Relaxed structures from a DFT study of Fe on Al's site at the Sb core of the 30° Shockley partial in AlSb (F-43m)

They can include metastable forms and reference structures, such as a clean host or a free molecule. Learned potentials proposed many of the starting structures, and made any amorphous part.

The defect in the dipole's cell (Al287FeSb288, charge +1, net moment 3.9 μB), relaxed in r2SCAN:
576
Lattice="23.3494 -21.4254 1.0394 22.1577 21.4254 -0.9375 0 0 17.4789" pbc="T T T"
Sb 13.611 10.25 -0.397
Al 16.152 11.13 -0.262
Al 31.294 11.142 -0.335
Sb 18.73 6.685 -0.211
Sb 26.311 6.668 -0.179
Al 21.259 7.561 -0.177
Al 28.826 7.554 -0.239
Sb 21.226 10.236 -0.193
Sb 28.79 10.227 -0.246
Al 23.751 11.116 -0.19
Sb 16.18 13.813 -0.234
Sb 23.747 13.79 -0.152
Al 18.719 14.697 -0.16
Al 26.265 14.672 -0.188
Sb 23.872 3.105 -0.09
Al 18.8 4.012 -0.138
Al 26.386 3.996 -0.117
Sb 26.284 17.342 -0.102
Sb 18.789 17.376 -0.065
Al 23.999 0.433 0.041
Al 16.56 0.461 0.045
Al 21.327 18.281 -0.041
Sb 14.1 -0.476 0.12
Al 14.13 -3.156 0.286
Al 29.27 -3.12 0.256
Sb 31.911 -7.565 0.426
Sb 34.461 -3.912 0.418
Al 11.677 -6.845 0.496
Al 34.442 -6.617 0.527
Sb 11.695 -4.209 0.498
Sb 9.133 -7.628 0.631
Al 6.631 -3.197 0.718
Al 37.021 -3.069 0.91
Sb 6.764 -0.544 0.96
Al 4.315 0.455 1.092
Sb 44.898 -0.464 1.173
Al 42.399 0.451 1.239
Sb 4.635 3.117 1.341
Sb 37.195 -0.409 1.377
Al 7.218 3.933 1.461
Sb 7.259 6.638 1.53
Al 37.579 4.082 1.617
Sb 37.622 6.744 1.659
Al 9.797 7.54 1.713
Sb 12.441 3.09 1.839
Sb 35.074 3.255 1.812
Al 32.587 7.622 1.805
Sb 32.567 10.282 1.827
Al 12.343 11.17 1.764
Sb 10.338 -0.581 1.889
Sb 14.914 6.688 1.871
Sb 30.095 6.679 1.938
Sb 17.429 10.249 1.936
Al 27.53 11.113 1.947
Al 14.968 4.011 1.955
Al 30.161 4.002 2.007
Sb 22.526 6.672 2.017
Al 17.449 7.571 1.961
Al 25.048 7.555 2.006
Sb 25.012 10.229 1.992
Al 19.962 11.129 1.99
Sb 19.975 13.808 2.028
Sb 27.52 13.785 1.98
Al 22.502 14.695 2.043
Sb 32.741 -0.456 2.121
Sb 20.076 3.116 2.07
Sb 27.654 3.106 2.072
Al 22.599 3.998 2.083
Sb 22.555 17.373 2.139
Al 25.077 18.279 2.111
Sb 25.301 -0.46 2.221
Al 20.233 0.447 2.242
Al 27.813 0.433 2.183
Al 12.765 0.453 2.224
Sb 17.723 -0.446 2.287
Sb 20.405 -18.296 2.399
Al 22.927 -17.392 2.363
Sb 22.997 -14.716 2.448
Sb 22.928 -4.015 2.375
Al 17.871 -3.119 2.398
Al 25.451 -3.132 2.382
Al 17.974 -13.802 2.508
Al 25.528 -13.829 2.463
Sb 25.55 -11.15 2.489
Sb 17.978 -11.132 2.532
Al 28.084 -10.268 2.539
Al 20.496 -10.247 2.486
Sb 20.47 -7.573 2.464
Sb 28.074 -7.589 2.505
Al 15.417 -6.698 2.542
Al 22.992 -6.689 2.451
Sb 15.368 -4.023 2.486
Sb 30.564 -4.014 2.483
Al 33.089 -3.08 2.535
Al 30.606 -6.692 2.586
Al 10.361 -3.203 2.583
Al 35.053 0.716 2.627
Sb 33.167 -11.186 2.696
Al 12.934 -10.281 2.67
Sb 12.917 -7.617 2.7
Sb 35.713 -7.557 2.743
Al 7.871 -6.75 2.829
Sb 7.872 -4.086 2.883
Al 38.262 -6.702 2.979
Fe 8.172 0.483 2.976
Sb 38.322 -4.021 3.072
Al 40.883 -3.144 3.166
Sb 3.077 -0.466 3.252
Al 0.587 0.46 3.305
Sb 41.151 -0.474 3.404
Al 38.652 0.401 3.515
Sb 8.559 3.018 3.663
Sb 38.804 3.102 3.754
Sb 11.09 6.632 3.927
Al 36.367 7.615 3.862
Al 11.092 3.933 3.969
Al 33.871 4.179 4.007
Sb 33.83 6.818 3.996
Al 13.62 7.564 4.035
Sb 13.615 10.257 3.975
Al 31.308 11.144 4.031
Al 28.834 7.568 4.127
Sb 28.797 10.241 4.122
Al 16.153 11.141 4.11
Sb 16.172 13.825 4.14
Sb 16.255 3.118 4.18
Sb 31.428 3.105 4.179
Al 18.791 4.002 4.236
Sb 18.725 6.678 4.161
Sb 26.32 6.672 4.188
Al 21.255 7.561 4.194
Sb 21.231 10.239 4.176
Al 23.756 11.127 4.18
Sb 23.766 13.807 4.216
Al 18.711 14.701 4.215
Al 26.287 14.702 4.179
Al 31.521 0.408 4.331
Sb 23.876 3.108 4.276
Al 26.388 3.997 4.25
Sb 18.769 17.379 4.318
Sb 26.343 17.385 4.264
Al 21.305 18.282 4.335
Sb 21.533 -0.453 4.415
Sb 29.02 -0.463 4.413
Al 24.038 0.437 4.396
Al 16.387 0.452 4.432
Sb 24.172 -18.29 4.545
Al 21.658 -3.125 4.55
Sb 13.85 -0.461 4.531
Al 19.147 -17.396 4.597
Al 26.716 -17.397 4.564
Al 21.736 -13.822 4.638
Sb 24.26 -7.581 4.645
Al 19.208 -6.689 4.65
Sb 19.146 -4.016 4.579
Sb 26.731 -4.026 4.59
Al 29.256 -3.126 4.633
Sb 19.217 -14.717 4.677
Sb 26.789 -14.718 4.65
Al 29.331 -13.838 4.722
Sb 29.364 -11.151 4.736
Sb 21.753 -11.144 4.668
Al 16.72 -10.25 4.727
Al 24.279 -10.257 4.669
Sb 16.695 -7.581 4.711
Al 26.79 -6.701 4.675
Al 14.083 -3.128 4.655
Sb 14.214 -11.155 4.823
Sb 31.916 -7.56 4.794
Sb 11.566 -3.968 4.849
Sb 34.481 -3.909 4.783
Al 31.903 -10.256 4.855
Al 11.616 -6.67 4.857
Al 34.45 -6.615 4.893
Sb 9.127 -7.611 4.999
Al 6.694 -3.099 5.095
Sb 6.953 -0.399 5.176
Al 35.112 0.716 5.242
Al 37.062 -3.101 5.26
Al 4.428 0.455 5.407
Sb 44.819 -0.46 5.567
Al 42.321 0.452 5.646
Sb 37.429 -0.475 5.725
Sb 4.648 3.131 5.699
Al 7.214 4.012 5.769
Sb 7.255 6.693 5.873
Al 37.605 4.084 5.954
Sb 37.631 6.744 6.027
Sb 35.117 3.232 6.137
Al 9.803 7.554 6.074
Al 12.345 11.177 6.134
Sb 12.413 3.062 6.23
Sb 14.904 6.671 6.247
Al 32.581 7.631 6.207
Sb 32.566 10.29 6.208
Al 14.954 3.988 6.339
Al 30.151 4.008 6.344
Sb 30.09 6.683 6.307
Al 17.442 7.562 6.332
Sb 17.427 10.242 6.303
Al 27.53 11.114 6.317
Sb 20.083 3.116 6.436
Sb 27.647 3.106 6.441
Sb 22.53 6.673 6.384
Al 25.051 7.556 6.372
Sb 25.012 10.23 6.36
Al 19.961 11.125 6.358
Sb 19.98 13.804 6.393
Sb 27.514 13.787 6.353
Al 22.507 14.697 6.408
Sb 32.959 -0.395 6.476
Al 22.604 3.999 6.451
Sb 22.565 17.375 6.497
Al 25.087 18.289 6.464
Sb 17.749 -0.452 6.581
Sb 25.271 -0.464 6.611
Al 20.252 0.446 6.572
Al 27.771 0.433 6.584
Al 22.911 -17.387 6.735
Al 17.872 -3.124 6.749
Sb 20.386 -18.294 6.773
Sb 22.991 -14.711 6.819
Al 25.521 -13.818 6.831
Sb 20.469 -7.573 6.84
Al 22.99 -6.691 6.824
Sb 15.369 -4.032 6.821
Sb 22.924 -4.017 6.75
Sb 30.589 -3.991 6.847
Al 25.446 -3.134 6.756
Al 12.655 0.436 6.784
Al 17.981 -13.799 6.875
Sb 17.98 -11.13 6.906
Sb 25.551 -11.141 6.857
Al 28.086 -10.258 6.909
Al 20.497 -10.246 6.858
Sb 28.084 -7.576 6.874
Al 15.422 -6.705 6.895
Al 33.121 -3.045 6.892
Al 12.933 -10.281 7.002
Sb 12.917 -7.618 6.985
Al 30.618 -6.675 6.953
Sb 33.17 -11.176 7.064
Sb 35.71 -7.551 7.116
Al 7.859 -6.741 7.196
Al 10.369 -3.26 7.164
Sb 7.852 -4.07 7.274
Al 38.256 -6.696 7.362
Sb 38.304 -4.013 7.471
Al 7.972 0.498 7.526
Al 40.862 -3.132 7.55
Sb 3.106 -0.453 7.552
Al 0.615 0.464 7.629
Sb 10.351 -0.645 7.783
Sb 41.055 -0.455 7.828
Al 38.548 0.475 7.974
Sb 8.466 3.113 7.982
Sb 38.785 3.15 8.139
Al 36.364 7.619 8.227
Al 11.06 3.93 8.334
Sb 11.068 6.629 8.298
Sb 13.612 10.253 8.343
Al 33.87 4.056 8.351
Sb 33.856 6.728 8.353
Al 13.607 7.559 8.404
Al 31.29 11.149 8.397
Sb 16.282 3.117 8.549
Sb 31.393 3.132 8.537
Sb 18.732 6.687 8.53
Al 28.826 7.555 8.5
Sb 21.23 10.24 8.547
Sb 28.79 10.228 8.491
Al 16.154 11.132 8.477
Sb 16.181 13.815 8.505
Al 31.606 0.469 8.619
Sb 23.872 3.105 8.649
Al 18.805 4.014 8.603
Al 26.387 3.996 8.622
Sb 26.311 6.669 8.559
Al 21.261 7.565 8.563
Al 23.754 11.124 8.55
Sb 23.754 13.8 8.587
Al 18.719 14.698 8.579
Al 26.271 14.691 8.552
Sb 26.297 17.367 8.636
Sb 29.098 -0.453 8.747
Sb 18.789 17.377 8.675
Al 21.325 18.284 8.698
Sb 21.486 -0.452 8.793
Al 24 0.432 8.778
Al 16.567 0.459 8.778
Sb 24.176 -18.286 8.904
Al 26.715 -17.383 8.917
Sb 19.129 -4.012 8.948
Al 21.644 -3.124 8.92
Sb 14.109 -0.485 8.854
Al 19.145 -17.389 8.976
Sb 26.788 -14.708 9.013
Al 21.735 -13.819 9.012
Sb 21.757 -11.142 9.04
Al 24.282 -10.255 9.04
Sb 24.266 -7.578 9.014
Al 19.195 -6.687 9.021
Al 26.796 -6.695 9.043
Sb 26.741 -4.018 8.957
Al 14.136 -3.165 9.022
Al 29.27 -3.121 8.996
Sb 19.215 -14.712 9.051
Al 29.331 -13.833 9.091
Sb 29.363 -11.148 9.107
Al 16.709 -10.252 9.097
Sb 16.679 -7.579 9.082
Sb 14.192 -11.135 9.188
Al 31.901 -10.255 9.225
Sb 31.912 -7.559 9.166
Al 11.681 -6.859 9.222
Sb 11.703 -4.229 9.218
Sb 34.463 -3.909 9.159
Al 34.443 -6.614 9.267
Sb 9.129 -7.617 9.358
Al 6.639 -3.139 9.489
Al 37.022 -3.067 9.651
Sb 6.692 -0.448 9.661
Al 4.244 0.489 9.798
Sb 44.89 -0.461 9.916
Al 42.394 0.451 9.982
Sb 37.2 -0.407 10.12
Sb 4.608 3.145 10.072
Al 7.179 4.012 10.156
Sb 7.241 6.691 10.252
Al 37.58 4.083 10.357
Sb 37.622 6.746 10.399
Al 9.793 7.55 10.45
Al 32.586 7.62 10.539
Al 12.344 11.173 10.504
Sb 12.443 3.078 10.57
Sb 35.075 3.255 10.552
Sb 14.913 6.685 10.611
Sb 32.567 10.281 10.557
Sb 10.428 -0.663 10.713
Al 14.97 4.008 10.695
Al 30.161 4.002 10.745
Sb 30.095 6.678 10.676
Al 17.448 7.57 10.701
Al 25.048 7.556 10.745
Sb 17.429 10.248 10.675
Sb 25.012 10.23 10.731
Al 19.962 11.13 10.729
Al 27.531 11.114 10.685
Sb 27.52 13.785 10.717
Sb 20.079 3.116 10.81
Sb 27.654 3.105 10.811
Al 22.601 3.998 10.822
Sb 22.527 6.672 10.756
Sb 19.976 13.809 10.767
Al 22.504 14.697 10.783
Al 25.081 18.281 10.849
Sb 32.743 -0.454 10.861
Al 27.812 0.432 10.922
Sb 22.558 17.375 10.877
Sb 25.3 -0.462 10.96
Sb 17.731 -0.449 11.02
Al 12.817 0.449 10.973
Al 20.238 0.446 10.979
Sb 20.401 -18.294 11.139
Al 22.922 -17.386 11.102
Sb 22.927 -4.016 11.114
Al 17.875 -3.122 11.135
Al 25.45 -3.133 11.122
Sb 22.995 -14.712 11.189
Al 17.975 -13.802 11.248
Al 25.524 -13.822 11.203
Sb 25.549 -11.145 11.23
Al 20.496 -10.247 11.226
Sb 20.47 -7.573 11.204
Sb 28.074 -7.584 11.246
Al 22.992 -6.69 11.191
Sb 15.374 -4.031 11.221
Sb 30.564 -4.013 11.223
Sb 17.978 -11.131 11.272
Al 28.082 -10.263 11.281
Al 15.42 -6.705 11.278
Al 30.606 -6.69 11.326
Al 10.396 -3.278 11.332
Al 33.09 -3.078 11.275
Sb 33.167 -11.178 11.436
Al 12.936 -10.288 11.405
Sb 12.92 -7.627 11.43
Al 35.056 0.717 11.368
Sb 35.715 -7.554 11.483
Al 7.872 -6.753 11.564
Sb 7.882 -4.089 11.619
Al 38.263 -6.701 11.72
Al 8.159 0.46 11.735
Sb 38.324 -4.019 11.813
Al 40.885 -3.143 11.907
Sb 3.073 -0.463 11.988
Al 0.585 0.461 12.048
Sb 41.157 -0.473 12.152
Al 38.657 0.402 12.26
Sb 8.505 3.079 12.322
Sb 38.805 3.103 12.495
Al 36.366 7.617 12.602
Al 11.082 3.913 12.689
Al 33.87 4.18 12.745
Sb 11.076 6.617 12.662
Sb 33.829 6.82 12.734
Sb 13.611 10.251 12.714
Al 13.61 7.555 12.772
Al 16.15 11.137 12.849
Al 31.309 11.133 12.764
Sb 16.258 3.116 12.919
Sb 31.428 3.105 12.918
Sb 18.724 6.678 12.9
Sb 26.319 6.669 12.927
Al 21.255 7.56 12.934
Al 28.833 7.565 12.866
Sb 21.229 10.237 12.915
Sb 28.797 10.236 12.859
Al 23.755 11.123 12.92
Sb 16.171 13.823 12.879
Al 26.286 14.691 12.92
Sb 23.876 3.106 13.016
Al 18.792 4.002 12.975
Al 26.388 3.995 12.989
Sb 23.764 13.802 12.955
Al 18.711 14.699 12.955
Sb 26.339 17.37 13
Al 24.038 0.435 13.136
Al 31.521 0.409 13.07
Sb 18.772 17.379 13.058
Al 21.308 18.281 13.074
Sb 21.532 -0.454 13.155
Sb 29.02 -0.463 13.152
Al 16.412 0.451 13.173
Sb 24.166 -18.288 13.283
Al 19.148 -17.396 13.339
Al 26.705 -17.385 13.304
Sb 19.146 -4.016 13.319
Sb 26.73 -4.027 13.332
Al 21.658 -3.126 13.29
Sb 13.888 -0.47 13.273
Sb 19.217 -14.717 13.419
Sb 26.785 -14.71 13.393
Al 21.737 -13.822 13.382
Sb 21.753 -11.144 13.41
Al 24.279 -10.258 13.412
Sb 24.259 -7.582 13.387
Al 19.207 -6.689 13.39
Al 26.79 -6.703 13.419
Al 14.098 -3.14 13.396
Al 29.256 -3.126 13.373
Al 29.326 -13.829 13.468
Sb 29.363 -11.146 13.48
Al 16.719 -10.251 13.468
Sb 16.694 -7.581 13.453
Sb 31.916 -7.558 13.535
Sb 34.482 -3.908 13.523
Sb 14.211 -11.152 13.565
Al 31.902 -10.254 13.596
Al 11.628 -6.702 13.597
Al 34.45 -6.614 13.633
Sb 11.593 -4.01 13.596
Sb 9.132 -7.627 13.728
Al 6.705 -3.159 13.852
Al 37.062 -3.1 14
Sb 6.962 -0.479 13.97
Al 35.111 0.717 13.983
Al 4.445 0.452 14.124
Sb 44.838 -0.463 14.319
Al 42.334 0.451 14.395
Sb 4.644 3.123 14.43
Sb 37.428 -0.474 14.466
Al 7.206 3.988 14.513
Sb 7.255 6.673 14.61
Al 37.605 4.085 14.695
Sb 37.63 6.746 14.768
Al 9.799 7.545 14.813
Sb 35.116 3.235 14.877
Al 32.581 7.631 14.947
Sb 32.565 10.289 14.948
Al 12.343 11.173 14.873
Sb 12.404 3.055 14.96
Sb 14.9 6.668 14.984
Sb 30.089 6.683 15.047
Sb 17.425 10.24 15.041
Al 14.947 3.985 15.072
Al 30.15 4.008 15.084
Sb 22.528 6.67 15.123
Al 17.439 7.56 15.07
Al 25.049 7.552 15.111
Sb 25.01 10.224 15.1
Al 19.96 11.123 15.097
Al 27.529 11.104 15.056
Sb 19.979 13.802 15.132
Sb 27.514 13.773 15.093
Al 22.507 14.694 15.147
Sb 32.958 -0.395 15.216
Sb 20.082 3.115 15.176
Sb 27.646 3.106 15.181
Al 22.604 3.997 15.19
Sb 22.567 17.373 15.236
Al 25.094 18.279 15.202
Sb 17.753 -0.452 15.33
Al 20.256 0.446 15.316
Al 27.77 0.433 15.323
Sb 25.27 -0.464 15.351
Sb 20.39 -18.295 15.515
Al 22.916 -17.39 15.48
Sb 22.923 -4.017 15.491
Al 17.874 -3.124 15.492
Al 25.445 -3.134 15.496
Al 12.675 0.432 15.503
Sb 22.994 -14.714 15.562
Al 17.98 -13.799 15.616
Al 25.524 -13.822 15.579
Sb 17.979 -11.129 15.647
Sb 25.552 -11.144 15.602
Al 20.496 -10.246 15.599
Sb 20.467 -7.573 15.581
Sb 28.085 -7.582 15.618
Al 15.422 -6.705 15.638
Al 22.989 -6.691 15.565
Sb 15.373 -4.032 15.57
Sb 30.589 -3.992 15.587
Al 33.12 -3.045 15.632
Al 12.933 -10.282 15.749
Al 28.089 -10.265 15.658
Sb 12.918 -7.618 15.74
Al 30.618 -6.676 15.694
Sb 33.168 -11.183 15.803
Sb 35.71 -7.554 15.855
Al 7.87 -6.785 15.937
Al 10.378 -3.29 15.891
Sb 7.871 -4.132 16.011
Al 38.255 -6.698 16.101
Sb 38.304 -4.015 16.21
Al 40.862 -3.134 16.29
Sb 3.164 -0.466 16.3
Al 8.009 0.45 16.293
Al 0.654 0.454 16.381
Sb 10.389 -0.675 16.451
Sb 41.056 -0.456 16.568
Al 38.548 0.475 16.713
Sb 8.468 3.081 16.721
Sb 38.786 3.15 16.879
Sb 11.067 6.62 17.035
Al 36.363 7.62 16.969
Al 11.058 3.918 17.076
Al 33.868 4.058 17.091
Sb 33.854 6.73 17.095
Al 13.604 7.555 17.142
Sb 16.276 3.119 17.286
Sb 31.392 3.133 17.277
Al 31.605 0.47 17.359
Sb 21.486 -0.452 17.537
Sb 29.097 -0.453 17.487
Sb 24.188 -18.294 17.646
Al 19.146 -17.391 17.716
Al 26.731 -17.403 17.669
Sb 19.129 -4.011 17.692
Sb 26.741 -4.018 17.697
Al 21.644 -3.124 17.661
Sb 19.216 -14.713 17.79
Sb 26.796 -14.725 17.758
Al 29.345 -13.866 17.843
Al 21.736 -13.82 17.753
Sb 21.756 -11.143 17.779
Al 24.282 -10.256 17.782
Al 16.707 -10.25 17.839
Sb 16.678 -7.577 17.826
Sb 24.266 -7.579 17.754
Al 19.194 -6.686 17.762
Al 26.796 -6.695 17.784
Sb 29.368 -11.173 17.853
Sb 14.19 -11.134 17.934
Al 31.901 -10.262 17.965
